bare α-Al2O3(0001), ordered monolayer of the sulfonic acid C8H18O3S (R-SO3H → RSO3* + H*, R = octyl, H* on a surface anion), 2.56 molecules per nm², 1 per cell / rev-vdW-DF2 (remark: this kind of calculation missed its lab check) / SAM thickness (uncoated surface's top atom to molecules' top atom, H atoms excluded) 7.9 angstrom
pristine (100) facet of Cu, ordered monolayer of the thiol C12H10S (R-SH → RS* + ½ H2, R = biphenyl-4-yl), 5.26 molecules/nm², 2 per cell / rev-vdW-DF2 (remark: this kind of calculation missed its lab check; without the metal adatoms that real thiolates bind) / SAM thickness (uncoated surface's top atom to molecules' top atom, H atoms excluded) 10.3 angstrom
pristine (110) facet of Mo, ordered monolayer of the carboxylic acid C7H6O2 (R-COOH → RCOO* + ½ H2, R = phenyl), 4.77 molecules/nm², 2 per cell / rev-vdW-DF2 (remark: this kind of calculation missed its lab check; a carboxylate has bent over, and binds through its carbon too) / SAM thickness (uncoated surface's top atom to molecules' top atom, H atoms excluded) 6.5 angstrom